Calculated properties

transition-state theory on r²SCAN+rVV10 run on bare Cu(111), reaction Hf(OtBu)4 → C16H35HfO4* + H* (by C-H scission; Hf(OtBu)4 = tetrakis(tert-butoxo)hafnium) at a full inhibitor layer of 3-hexyne (bound by hexyne → C6H9* + ½ H2; 2.7 per nm²), less one molecule per cell,, 1.48 nm² cell, gas at 10 Pa (remark: not checked against measurements; assumes that the H is carried off; the inhibitors move aside, over an unknown barrier; with estimated vibrations) finished: log₁₀ of the net reaction rate per surface site (s⁻¹) at 150 °C, side reactions ignored = -12.4, log₁₀ of the net reaction rate per surface site (s⁻¹) at 250 °C, side reactions ignored = -11.1, log₁₀ of the net reaction rate per surface site (s⁻¹) at 350 °C, side reactions ignored = -10.2
transition-state theory on r²SCAN+rVV10 run on amorphous SiO2 with 4.1 OH per nm², reaction O-H* + Hf(OtBu)4 → O-Hf(OtBu)3* + tBuOH (Hf(OtBu)4 = tetrakis(tert-butoxo)hafnium) at a full inhibitor layer of acetic acid (bound by AcOH + OH* → C2H3O2* + H2O; 3.4 per nm²), less one molecule per cell,, 1.45 nm² cell, gas at 10 Pa (remark: not checked against measurements; an unconfirmed saddle; one patch of a glass that a learned potential made; the separated products may be too high; the slab has a lower form; with estimated vibrations) finished: log₁₀ of the net reaction rate per surface site (s⁻¹) at 150 °C, side reactions ignored = 3.7, log₁₀ of the net reaction rate per surface site (s⁻¹) at 250 °C, side reactions ignored = 2.0, log₁₀ of the net reaction rate per surface site (s⁻¹) at 350 °C, side reactions ignored = 0.7